With Boltzmann equation in PBEsol, we obtain for ThNF (R-3m) (temperature: 300) an average phonon thermal conductivity at 300 K from Boltzmann transport with the PBEsol functional of 8.71 W m⁻¹ K⁻¹.
Calculations on marcasite-type osmium diphosphide (temperature: 300) with Boltzmann equation in PBEsol yield an average phonon thermal conductivity at 300 K from Boltzmann transport with the PBEsol functional of 43.92 W m⁻¹ K⁻¹.
With Boltzmann equation in PBEsol, we obtain for layered LiRhO₂ (R3̄m, No. 166) (temperature: 300) an average phonon thermal conductivity at 300 K from Boltzmann transport with the PBEsol functional of 5.71 W m⁻¹ K⁻¹.
With Boltzmann equation in PBEsol, we obtain for Ba₂LaGaO₅ (Ima2, No. 46) (temperature: 300) an average phonon thermal conductivity at 300 K from Boltzmann transport with the PBEsol functional of 1.20 W m⁻¹ K⁻¹, a PBEsol Boltzmann-transport lattice thermal conductivity κl along the lowest-κ direction at 300 K of 1.11 W m⁻¹ K⁻¹, a ratio of κph in the most conductive direction to that in the least conductive (300 K, Boltzmann equation, PBEsol) of 1.18, a mean relative phonon linewidth at 300 K (BTE, PBEsol) of 7.3 % and a fraction of lattice thermal conductivity due to wave-like tunneling at 300 K from the Boltzmann transport equation with PBEsol of 42 %.
Calculations on SrTh₂N₂F₄ (I4/mmm, No. 139) (temperature: 300) with Boltzmann equation in PBEsol yield an average phonon thermal conductivity at 300 K from Boltzmann transport with the PBEsol functional of 6.08 W m⁻¹ K⁻¹.
With Boltzmann equation in PBEsol, we obtain for LiNbO3-type magnesium titanate (temperature: 300) an average phonon thermal conductivity at 300 K from Boltzmann transport with the PBEsol functional of 11.24 W m⁻¹ K⁻¹. Measurements on MgTiO3 (R-3) find a thermal conductivity of 6.7 W/(m K) (ceramic, 298 K, 1.7% porosity).
With Boltzmann equation in PBEsol, we obtain for zircon-type tantalum borate (temperature: 300, grain: 20) an average phonon thermal conductivity at 300 K from Boltzmann transport with the PBEsol functional of 46.20 W m⁻¹ K⁻¹ and a directionally averaged κL at 300 K for 20 nm grains from the PBEsol phonon BTE of 8.71 W m⁻¹ K⁻¹.
Calculations on RbRhO₂ (R3̄m, No. 166) (temperature: 300) with Boltzmann equation in PBEsol yield an average phonon thermal conductivity at 300 K from Boltzmann transport with the PBEsol functional of 24.99 W m⁻¹ K⁻¹.
Calculations on hexagonal Li2O2 (P63/mmc) (temperature: 300) with Boltzmann equation in PBEsol yield an average phonon thermal conductivity at 300 K from Boltzmann transport with the PBEsol functional of 5.69 W m⁻¹ K⁻¹, a PBEsol Boltzmann-transport lattice thermal conductivity κl along the lowest-κ direction at 300 K of 4.78 W m⁻¹ K⁻¹, a ratio of κph in the most conductive direction to that in the least conductive (300 K, Boltzmann equation, PBEsol) of 1.29, a mean relative phonon linewidth at 300 K (BTE, PBEsol) of 4.8 % and a fraction of lattice thermal conductivity due to wave-like tunneling at 300 K from the Boltzmann transport equation with PBEsol of 10 %.
Calculations on Zn₂GaTaN₄ (I4̄2m, No. 121) (temperature: 300, grain: 20) with Boltzmann equation in PBEsol yield an average phonon thermal conductivity at 300 K from Boltzmann transport with the PBEsol functional of 45.54 W m⁻¹ K⁻¹ and a lattice contribution to the thermal conductivity at 20 nm grain size and 300 K (DFT-PBEsol) of 7.80 W m⁻¹ K⁻¹.